Calculated properties

Q: What does hybrid DFT (HSE06) give for iron substituting for titanium (Fe_Ti) in anatase (TiO2) (N↑ − N↓ equivalent to 4 μB at q = 0 and 5 μB at q = -1)?
A: The (0/−1) defect level above the top of the valence band is 1.11 eV and the (0/−1) defect level below the bottom of the conduction band is 2.57 eV.

Task: estimate the rev-vdW-DF2 result for P substituting for S in an isolated 2H-WS2 monolayer biaxially stretched by 4% (remark: such values missed their lab check).
Answer: (0/−1) defect level above the top of the valence band 0.47 eV, (0/−1) defect level below the bottom of the conduction band 0.54 eV and absolute (0/-1) transition level (vacuum level = 0) -5.27 eV

Task: estimate the HSE06 on r2SCAN geometries result for W interstitial in hydrogenated amorphous silicon carbonitride (a-SiCN:H, 21 at.% H) (cell average, taking the minimum-energy configuration from each cell) (remark: not checked against measurements; the glass is a bond-switching model; the guest binds to a flaw of the glass in some cells; inside a band).
Answer: (+4/+3) defect level above the top of the valence band -0.42 eV

Q: What does hybrid DFT (HSE06) give for the platinum interstitial (Pt_i) in WO3 [P2_1/c] (remark: a lower state may be missing; spin-orbit coupling matters here, and is left out; less sure for a partly filled d or f shell; a charge may not be stable; the carriers may be the host's own; the host's gap is unsure; this method missed its lab check)?
A: The (+5/+4) defect level above the top of the valence band is 0.45 eV and the (+5/+4) defect level below the bottom of the conduction band is 2.71 eV.

Q: What does DFT (r2SCAN) give for a substitutional antimony atom complexed with the nitrogen interstitial (Sb_Si–N_i) in diamond cubic Si [Fd-3m] (lowest formation energy configuration for each q)?
A: The (+1/0) defect level above the top of the valence band is 0.19 eV, the pressure coefficient of the energy separation from the VBM up to the (+1/0) level is 9 meV/GPa and the pressure derivative of the (+1/0) level depth below the conduction-band minimum is -27 meV/GPa.

Task: estimate the hybrid DFT (HSE06) result for gallium substituting for aluminum complexed with a vacant nitrogen site (Ga_Al–Va_N) in wurtzite AlN (overall spin moment 1 μB when the defect charge is 0, 0 μB when it is -1, metastable arrangement when it is 0).
Answer: (0/−1) defect level above the top of the valence band 4.46 eV and (0/−1) defect level below the bottom of the conduction band 1.13 eV

Q: What does G0W0 from r2SCAN + r2SCAN relaxation energies give for the carbon interstitial (C_i) in MgZn3Se4 [P-43m] (ordered alloy) (remark: a lower state may be missing; the host's gap may be too narrow; not converged with the cell's size; not checked against measurements)?
A: The (+2/+1) defect level above the top of the valence band is 0.86 eV.

Task: estimate the DD-RSH-CAM result for strontium substituting for lithium (Sr_Li) in ferroelectric LiNbO3 (remark: this method missed its lab check).
Answer: (+1/0) defect level above the top of the valence band 5.28 eV and (+1/0) defect level below the bottom of the conduction band 0.91 eV

Q: What does DD-RSH-CAM give for Rh on Ga's site in luzonite Ga3AlAs4 [P-43m] (an ordered alloy) (remark: less sure for a partly filled d or f shell; a charge may not be stable)?
A: The (+2/+1) defect level above the top of the valence band is 0.05 eV, the (+2/+1) defect level below the bottom of the conduction band is 1.84 eV, the (−1/−2) defect level above the top of the valence band is 1.74 eV and the (−1/−2) defect level below the bottom of the conduction band is 0.16 eV.

Q: What does hybrid DFT (HSE06) give for Si on Al's site next to Zn on Al's site in α-Al2O3 [R-3c] (in its lowest form at each charge) (remark: its two charges lie on unlike sites or axes; not checked against measurements)?
A: The (+1/0) defect level above the top of the valence band is 0.56 eV, the pressure coefficient of the energy separation from the VBM up to the (+1/0) level is 2 meV/GPa and the pressure derivative of the (+1/0) level depth below the conduction-band minimum is 50 meV/GPa.

Q: What does G0W0 from r2SCAN + r2SCAN relaxation energies give for gold substituting for titanium (Au_Ti) in tetragonal PbTiO3 (remark: spin-orbit coupling matters here, and is left out; less sure for a partly filled d or f shell; a charge may not be stable; the host's gap is unsure; not converged with the cell's size; not checked against measurements)?
A: The (+1/0) defect level above the top of the valence band is 0.55 eV and the (0/−1) defect level above the top of the valence band is 0.39 eV.

Q: What does hybrid DFT (HSE06) give for interstitial Cl inside the layer in free-standing monolayer ZrNCl (β) (remark: the same atoms are lower as another defect; its charges may be different centres; such values missed their lab check)?
A: The (+1/0) defect level above the top of the valence band is 1.72 eV, the (+1/0) defect level below the bottom of the conduction band is 1.17 eV, the absolute (+1/0) transition level (vacuum level = 0) is -5.71 eV, the (0/−1) defect level above the top of the valence band is 2.63 eV, the (0/−1) defect level below the bottom of the conduction band is 0.26 eV and the absolute (0/-1) transition level (vacuum level = 0) is -4.79 eV.

Task: estimate the DD-RSH-CAM result for rhenium substituting for aluminum (Re_Al) in rhombohedral perovskite LaAlO3 (remark: spin-orbit coupling matters here, and is left out; less sure for a partly filled d or f shell; r2SCAN misplaces the host's 4f levels; the host's gap may be too wide).
Answer: (+1/0) defect level above the top of the valence band 5.05 eV, (+1/0) defect level below the bottom of the conduction band 1.37 eV, (0/−1) defect level above the top of the valence band 5.54 eV, (0/−1) defect level below the bottom of the conduction band 0.88 eV, (−1/−2) defect level above the top of the valence band 5.87 eV and (−1/−2) defect level below the bottom of the conduction band 0.54 eV

Task: estimate the HISS result for interstitial N in 3C-SiC [F-43m] (net spin 0 μB at charge +1 and 1 μB at charge 0) (remark: the spin is unsure; this method missed its lab check).
Answer: (+1/0) defect level above the top of the valence band 1.28 eV and (+1/0) defect level below the bottom of the conduction band 1.47 eV

Q: What does hybrid DFT (HSE06) give for arsenic substituting for tellurium (As_Te) in cubic CdTe (N↑ − N↓ equivalent to 1 μB at q = 0 and 0 μB at q = -1) (remark: one charge is never the lowest (negative U))?
A: The (0/−1) defect level above the top of the valence band is 0.15 eV and the (0/−1) defect level below the bottom of the conduction band is 1.36 eV.
Measurements on CdTe (F-43m) find a defect level above the valence band of 92 meV (for As, shallow acceptor, Te site) and a defect level above the valence band of 90 meV (polycrystal, for As, acceptor, low-temperature photoluminescence).

Task: estimate the r2SCAN+rVV10 on r2SCAN geometries result for Zn interstitial in hydrogenated amorphous silicon (a-Si:H, 10 at.% H) (cell average, taking the minimum-energy configuration from each cell) (remark: not checked against measurements; a learned potential made the glass; charge or spin leaves the guest in some cells; a charge between them is left out, as it didn't stay on the guest).
Answer: (+2/0) defect level above the top of the valence band 0.13 eV

Task: estimate the DD-RSH-CAM + a hydrogenic model with r2SCAN's band mass result for bromine substituting for selenium (Br_Se) in clausthalite (PbSe) (remark: spin-orbit coupling matters here, and is left out; this method missed its lab check).
Answer: (+1/0) defect level above the top of the valence band 0.54 eV and (+1/0) defect level below the bottom of the conduction band 0.00 eV

Task: estimate the DD-RSH-CAM result for nickel substituting for aluminum (Ni_Al) in CuAu-I GaAlAs2 (ordered alloy) (remark: may be too deep; less sure for a partly filled d or f shell; this method missed its lab check).
Answer: (0/−1) defect level above the top of the valence band 0.33 eV and (0/−1) defect level below the bottom of the conduction band 1.68 eV

Q: What does HSE06 on r2SCAN geometries give for a single Rh impurity atom in glassy SiOₓ with x = 1.75 (cell average, taking the minimum-energy configuration from each cell) (remark: not checked against measurements; the glass is a bond-switching model; inside a band)?
A: The (+2/+1) defect level above the top of the valence band is -0.11 eV.

Q: What does DFT (r2SCAN) give for hafnium substituting for lanthanum complexed with hafnium substituting for lanthanum (Hf_La–Hf_La) in hexagonal La2O3 [P-3m1] (lowest formation energy configuration for each q) (remark: its two charges lie on unlike sites or axes; not checked against measurements)?
A: The (+2/0) defect level above the top of the valence band is 3.84 eV.

Q: What does DD-RSH-CAM + a hydrogenic model with r2SCAN's band mass give for phosphorus substituting for tin (P_Sn) in ordered inverse spinel Zn2SnO4 [P4_122] (remark: the host's gap may be too wide; this method missed its lab check)?
A: The (+1/0) defect level above the top of the valence band is 4.75 eV and the (+1/0) defect level below the bottom of the conduction band is 0.03 eV.

Q: What does DFT (r2SCAN) give for manganese substituting for germanium (Mn_Ge) in rutile GeO2 (N↑ − N↓ equivalent to 3 μB at q = 0 and 4 μB at q = -1) (remark: this method missed its lab check)?
A: The (0/−1) defect level above the top of the valence band is 2.20 eV and the (0/−1) defect level below the bottom of the conduction band is 0.30 eV.

Task: estimate the hybrid DFT (HSE06) result for Li on Ga's site next to Zr on Ga's site in β-Ga2O3 [C2/m] (in its lowest form at each charge) (remark: its two charges lie on unlike sites or axes; not checked against measurements).
Answer: (+1/0) defect level above the top of the valence band 0.80 eV, pressure coefficient of the energy separation from the VBM up to the (+1/0) level -12 meV/GPa and pressure derivative of the (+1/0) level depth below the conduction-band minimum 58 meV/GPa

Q: What does r2SCAN with HSE06 band edges give for the gold interstitial (Au_i) in ferroelectric LiTaO3 (remark: a lower state may be missing; spin-orbit coupling matters here, and is left out; less sure for a partly filled d or f shell; an unsure finite-size correction; a charge may not be stable; the host's gap is unsure; the guest may have taken a host atom's site)?
A: The (+4/+3) defect level above the top of the valence band is 2.02 eV and the (+4/+3) defect level below the bottom of the conduction band is 3.41 eV.